Calculated properties

DFT-PBE run on CsCl-type VMn(110) surface, 6.1 Å film (remark: doubtful) finished: surface energy per unit area = 3.2 J m⁻²